DFT results

At the HISS level, MgCd$_{2}$Zn$_{3}$O$_{6}$ (R3) shows a computed minimum direct energy gap of 3.142 eV and a hole conductivity effective mass (directional harmonic mean) of 0.924 m0.
According to r2SCAN+D3(BJ)-ATM, Ti2Ge5C7 (R3m) (+2.4% biaxial strain in the (0001) plane, other dimensions held) has a computed minimum direct energy gap of 1.843 eV.
At the HISS level, Pb$_{3}$Sn$_{2}$S$_{4}$Se (R3m) ((0001) in-plane biaxial strain of -0.8%) shows a computed minimum direct energy gap of 0.438 eV.
According to DFT (r2SCAN), chalcopyrite copper gallium sulfide (-3% axial strain along [110] at fixed cross-section) has a computed minimum direct energy gap of 1.411 eV. In the lab, unstrained CuGaS2 (chalcopyrite, I-42d) shows a band gap of 2.54 eV (single crystal, 10 K, A-exciton series limit, E parallel c, exciton reflectivity spectra).
According to HSE03, lutetium tantalate (P2/c) has a computed minimum direct energy gap of 5.946 eV.
At the B3LYP+SOC level, ZnAl$_{2}$SiP$_{4}$ (I$\bar{4}$2m) (cell parameters taken from ZnGa$_{2}$SiP$_{4}$) shows a computed minimum direct energy gap of 2.869 eV.
According to DFT-PBEsol, YGaF$_{6}$ (Fm$\bar{3}$m) has a computed minimum direct energy gap of 6.686 eV.
At the DFT (r2SCAN) level, Sn3SiO8 (C2/m) shows a computed minimum direct energy gap of 2.153 eV.
At the HISS+SOC level, ordered Cd$_{0.5}$Zn$_{0.5}$S$_{0.75}$Se$_{0.25}$ (Pm) shows a computed minimum direct energy gap of 2.793 eV.
At the DD-r2SCANH level, ordered Mg$_{0.25}$Cd$_{0.25}$Zn$_{0.5}$Te$_{0.25}$Se$_{0.75}$ (Cm) (+0.75% shear, axes [010] and [001]) shows a computed minimum direct energy gap of 2.626 eV.
According to TM, CaGaPO (P3m1) has a computed minimum direct energy gap of 2.361 eV.
At the DD-RSH-CAM level, Se$_{2}$S (C2) shows a computed minimum direct energy gap of 3.250 eV.
At the RS-DDH level, ordered Sc$_{0.6}$In$_{0.2}$Al$_{0.2}$N (I4mm) shows a computed minimum direct energy gap of 1.314 eV.
At the hybrid DFT (HSE06) level, ordered Cd$_{0.2}$Zn$_{0.8}$Se$_{0.4}$Te$_{0.6}$ (R3m) (uniaxial [1$\bar{1}$00] strain of +1%) shows a computed minimum direct energy gap of 1.087 eV, a total energy per atom referenced to zero strain of 0.522 meV atom⁻¹ and a longitudinal stress in uniaxial tension (+) or compression (−) of 0.604 GPa.
At the DFT (LDA) level, ordered Ga$_{0.5}$Al$_{0.5}$Sb (R3m) ((0001) in-plane biaxial strain of -1.2%) shows a computed minimum direct energy gap of 0.293 eV.
According to hybrid DFT (HSE06), Cu$_{2}$ZnSnS$_{2}$Te$_{2}$ (Fmm2) has a computed minimum direct energy gap of 0.543 eV.
At the SOGGA level, MgZn4S4Se (R3m) shows a computed minimum direct energy gap of 1.629 eV.
According to DFT (LDA), Ba2TaNO3 (Cmcm) has a computed minimum direct energy gap of 0.960 eV.
According to evGW0@PBEsol, NbIrPb (F-43m) has a computed minimum direct energy gap of 1.945 eV.
At the revM06 level, Cs$_{2}$PtP$_{2}$ (Cmcm) shows a computed minimum direct energy gap of 3.305 eV.
At the hybrid DFT (HSE06) level, ordered Rb$_{0.5}$Na$_{0.5}$GeH$_{3}$ (Pm) (cell parameters taken from KNaGe$_{2}$H$_{6}$) shows a computed minimum direct energy gap of 2.927 eV.
At the hybrid DFT (HSE06) level, CaBi$_{2}$HfO$_{6}$ (R3) ((0001) in-plane biaxial strain of -1.2%) shows a computed minimum direct energy gap of 4.435 eV, a total energy per atom referenced to zero strain of 2.672 meV atom⁻¹ and an average in-plane stress (tensile positive) of -2.414 GPa.
At the evGW@r2SCAN level, aluminum arsenate (Cmcm) (cell parameters taken from AlPO$_{4}$) shows a computed minimum direct energy gap of 7.386 eV.
At the DD-r2SCANH level, LiHfRhPb (F-43m) shows a computed minimum direct energy gap of 1.962 eV.
At the r2SCAN+D3(BJ) level, Al2Ga2P3As (P3m1) shows a computed minimum direct energy gap of 1.813 eV.
According to M11, AlBN2 (R3m) (-0.8% uniaxial strain along [0001]) has a computed minimum direct energy gap of 10.75 eV.
According to TASK, RbAgSnCl$_{6}$ (P312) (cell parameters taken from CsAgSnCl$_{6}$) has a computed minimum direct energy gap of 2.855 eV.
At the hybrid DFT (HSE06) level, Ag$_{2}$SiSe$_{3}$ (P2$_{1}$/c) (uniaxial [010] strain of -3.6%) shows a computed minimum direct energy gap of 1.923 eV, a total energy per atom referenced to zero strain of 3.513 meV atom⁻¹ and a longitudinal stress in uniaxial tension (+) or compression (−) of -1.259 GPa.
At the TPSS level, YNbN2 (P63/mmc) (+3% biaxial strain in the (0001) plane) shows a computed minimum direct energy gap of 0.436 eV.
At the HSE12+SOC level, Ag2HgGeS2Te2 (Fmm2) (remark: doubtful) shows a computed minimum direct energy gap of 0.787 eV.
At the N12 level, Zn$_{2}$TiPbO$_{6}$ (R3) shows a computed minimum direct energy gap of 1.928 eV.
According to BLYP, Ga$_{2}$AlP$_{2}$As (I$\bar{4}$m2) has a computed minimum direct energy gap of 1.410 eV.